Simulation summary

## O* on strained Pt(111) (ε = -3%)
r²SCAN (four layers) results
O adsorption energy at 1/4 ML: -0.906 eV
O adsorption energy from 1/4 to 1/2 ML: -0.618 eV
change in work function at 1/4 ML: 0.08 eV
upright O vibration at 1/4 ML: 496 cm⁻¹

## O adsorbed on monolayer Al on Zn/Pt(111) under -0.5% strain
PET-MAD (a learned potential) results
O adsorption energy at 1/4 ML: -5.33 eV
O adsorption energy from 1/4 to 1/2 ML: -5.66 eV
O adsorption energy from 1/2 to 1 ML: -6.04 eV
upright O vibration at 1/4 ML: 422 cm⁻¹